At the r²SCAN with spin–orbit coupling level, holes in MgO in P63/mmc shows a Seebeck coefficient S at T = 600 K and doping concentration 1e+18 cm⁻³ of 777 uV/K, a Seebeck coefficient S at T = 600 K and doping concentration 1e+19 cm⁻³ of 579 uV/K, a Seebeck coefficient S at T = 600 K and doping concentration 1e+20 cm⁻³ of 382 uV/K and a Seebeck coefficient S at T = 600 K and doping concentration 1e+21 cm⁻³ of 198 uV/K.
According to r²SCAN with spin–orbit coupling, holes in Sn5TeS4 in C2/m (remark: The undoped crystal's own electrons and holes change the coefficient by 10 μV/K or more up to 10¹⁹ per cm³ at 300 K, up to 10¹⁹ at 600 K and up to 10²⁰ at 900 K, and the second set's often at heavier doping and lower temperature too. Those values hang on the gap, and on giving electrons and holes the same relaxation time. r2SCAN can close a real gap. HSE06 gives these bands no gap) has a Seebeck coefficient S at T = 600 K and doping concentration 1e+18 cm⁻³ of 3 uV/K.
According to r²SCAN with spin–orbit coupling, electron carriers in tetradymite (Bi2Te2S) in R-3m (remark: The undoped crystal's own electrons and holes change the coefficient by 10 μV/K or more up to 10¹⁸ per cm³ at 300 K, up to 10¹⁹ at 600 K and up to 10¹⁹ at 900 K, and the second set's often at heavier doping and lower temperature too. Those values hang on the gap, and on giving electrons and holes the same relaxation time. r2SCAN usually makes a gap too narrow. HSE06 gives these bands a gap of 0.18 eV) has a Seebeck coefficient S at T = 600 K and doping concentration 1e+18 cm⁻³ of -87 uV/K.
At the r²SCAN with spin–orbit coupling level, electron carriers in Lu3BC3 in Cmcm (remark: The undoped crystal's own electrons and holes change the coefficient by 10 μV/K or more up to 10²¹ per cm³ at 300 K, up to 10²¹ at 600 K and up to 10²¹ at 900 K, and the second set's often at heavier doping and lower temperature too. Those values hang on the overlap, and on giving electrons and holes the same relaxation time. r2SCAN can close a real gap) shows a Seebeck coefficient S at T = 600 K and doping concentration 1e+19 cm⁻³ of -6 uV/K and a Seebeck coefficient S at T = 600 K and doping concentration 1e+21 cm⁻³ of -8 uV/K.
According to r²SCAN with spin–orbit coupling, holes in ZrI2 in Pmn21 (remark: The undoped crystal's own electrons and holes change the coefficient by 10 μV/K or more up to 10¹⁸ per cm³ at 300 K, up to 10²⁰ at 600 K and up to 10²⁰ at 900 K, and the second set's often at heavier doping and lower temperature too. Those values, of which some even have their sign reversed, hang on the gap, and on giving electrons and holes the same relaxation time. r2SCAN usually makes a gap too narrow. HSE06 gives these bands a gap of 0.65 eV) has a Seebeck coefficient S at T = 600 K and doping concentration 1e+18 cm⁻³ of -9 uV/K.
At the r²SCAN with spin–orbit coupling level, holes in InS in Pnnm shows a Seebeck coefficient S at T = 600 K and doping concentration 1e+18 cm⁻³ of 596 uV/K, a Seebeck coefficient S at T = 600 K and doping concentration 1e+19 cm⁻³ of 399 uV/K, a Seebeck coefficient S at T = 600 K and doping concentration 1e+20 cm⁻³ of 211 uV/K and a Seebeck coefficient S at T = 600 K and doping concentration 1e+21 cm⁻³ of 82 uV/K.
According to HSE06 with spin–orbit coupling, holes in Bi2CaO6 in P-31m (remark: The holes are so heavy that they may hop rather than move in bands, which the calculation assumes) has a Seebeck coefficient S at T = 600 K and doping concentration 1e+18 cm⁻³ of 875 uV/K, a Seebeck coefficient S at T = 600 K and doping concentration 1e+19 cm⁻³ of 677 uV/K, a Seebeck coefficient S at T = 600 K and doping concentration 1e+20 cm⁻³ of 479 uV/K and a Seebeck coefficient S at T = 600 K and doping concentration 1e+21 cm⁻³ of 283 uV/K.
According to HSE06 with spin–orbit coupling, holes in Ca2BaTe3 in P-3m1 has a Seebeck coefficient S at T = 600 K and doping concentration 1e+21 cm⁻³ of 42 uV/K.
At the HSE06 with spin–orbit coupling level, holes in Pb3Li8 in R-3m shows a Seebeck coefficient S at T = 600 K and doping concentration 1e+21 cm⁻³ of 4 uV/K.
According to HSE06 with spin–orbit coupling, electrons in BaZnSi in P63/mmc has a Seebeck coefficient S at T = 600 K and doping concentration 1e+18 cm⁻³ of 0 uV/K.
At the HSE06 with spin–orbit coupling level, holes in GaInCu2Se4 in I-42m shows a Seebeck coefficient S at T = 600 K and doping concentration 1e+18 cm⁻³ of 611 uV/K, a Seebeck coefficient S at T = 600 K and doping concentration 1e+19 cm⁻³ of 414 uV/K, a Seebeck coefficient S at T = 600 K and doping concentration 1e+20 cm⁻³ of 231 uV/K and a Seebeck coefficient S at T = 600 K and doping concentration 1e+21 cm⁻³ of 103 uV/K.